Computed values

Formula; Case; Theory; Remark; Result
gallium mononitride (GaN); Mg on the Ga site paired with Li on the Ga site, charge -1, C1 but nearly Cs symmetry, local vibrational mode: the highest of 5, mostly of atoms other than the defect's Li, in a phonon gap; r²SCAN; -; "fraction of the mode's kinetic energy on one N atom 2.05 Å from the defect Li atom 0.28; fraction of the mode's kinetic energy on one N atom 2.01 Å from the defect Li atom 0.27; fraction of the mode's kinetic energy on one N atom 1.95 Å from the defect Li atom 0.17; KE(defect Li)/KE(mode) 0.07"
indium monophosphide (InP); Se on the P site paired with Be on the In site, charge 0, C3v symmetry, local vibrational mode: the 4th highest of 4, 2-fold degenerate, in a phonon gap; r²SCAN; -; "largest single-atom fractional contribution to the mode kinetic energy among the 3 P neighbors 2.23 Å away from the Be of the defect 0.23; 2nd largest fractional contribution to the mode kinetic energy among the 3 P neighbours 2.23 Å away from the Be of the defect 0.21; squared amplitude of the normalised mass-weighted eigenvector on a P atom 2.23 Å from the defect Be, 3rd largest of 3 such values 0.17; KE(defect Be)/KE(mode) 0.13"
baddeleyite (zirconium(IV) oxide); Ga on the Zr site paired with C on the O site, charge +3, at a 3-fold site of O, C1 symmetry, local vibrational mode: the highest of 3, an asymmetric O-C-O stretch; r²SCAN; -; "KE(defect C)/KE(mode) 0.68; proportion of the vibrational mode's kinetic energy carried by an O neighbour 1.27 Å away from the C of the defect (greater share of 2 such neighbours) 0.18; fraction of the mode's kinetic energy on an O atom 1.27 Å from the defect's C (smaller fraction of 2 such atoms) 0.14"
4H-carborundum; Cl on the C site paired with B on the C site, 4H polytype, charge -2, C1 symmetry, local vibrational mode: the only one, mainly a stretch of Si-B; r²SCAN; may lie within the host's longitudinal optical band; "KE(defect B)/KE(mode) 0.62; kinetic energy distribution (KED) fraction for one silicon atom 1.86 Å from the defect's boron 0.12; inclination to the c axis of the motion of the boron atom in the defect 28 °"